Ru(0001) with one hcp-bound O atom per four top-layer Ru atoms (2×2 periodicity), surface Ru atom (bonded to 9 Ru, and to Br and Ti of the adsorbate; 1.2 Å below the adsorbate-free surface's top heavy atom) beside intact adsorbed TiBr4, adsorbate coverage of 0.99 per nm² by RPBE ΔSCF on r2SCAN+rVV10 geometries (remark: its lab check passed, but had no case like this; partly dissociated, with a bond stretched by over 18%; at best metastable, as a reacted form is lower; a bond of the surface opens) → Ru 3d5/2 core-level binding energy (CLBE, Fermi-level reference, aligned to one measured peak) 279.78 eV, Ru 3d5/2 core-level shift with respect to the substrate line -0.21 eV
bare RuAl(110), surface Ru atom (bonded to 6 Al and 4 Ru, and to C of the adsorbate; 0.1 Å above the adsorbate-free surface's top heavy atom) beside intact adsorbed NiCp2, coverage 1.00 per nm² by PBEsol ΔSCF on r2SCAN+rVV10 geometries (remark: its lab check passed, but had no case like this; partly dissociated, with a bond stretched by over 18%; its calibration, in a metal, may not carry over) → Ru 3d5/2 core-level binding energy (CLBE, Fermi-level reference, aligned to one measured peak) 278.79 eV